{"formula": "alpha-Al2O3", "case": "substitutional Nb impurity at the Al site (Nb_Al), charge -1, spin 3/2, about C3 symmetry, nucleus: Al with 6 O at 1.87 to 1.98 Å, 2.68 Å from the atom with the most spin", "xc": "HSE06", "remark": "the isotropic part lacks core polarization", "aluminum-27 A-tensor principal value closest to zero [MHz]": -1.42, "aluminum-27 A-tensor principal value ranked second by magnitude [MHz]": -4.51, "principal ²⁷Al hyperfine coupling of largest magnitude [MHz]": -4.51}
{"formula": "wurtzite AlN", "sg": "P63mc", "case": "Sb on N's site, charge +2, spin 1, about Cs symmetry, nucleus: Al with 4 N at 1.84 to 1.95 Å and 1 Al at 2.58 Å, 4.68 Å from the atom with the most spin, mean of 2 alike", "xc": "HSE06", "remark": "the isotropic part lacks core polarization", "aluminum-27 A-tensor principal value closest to zero [MHz]": 4.24, "aluminum-27 A-tensor principal value ranked second by magnitude [MHz]": 4.44, "principal ²⁷Al hyperfine coupling of largest magnitude [MHz]": 8.15}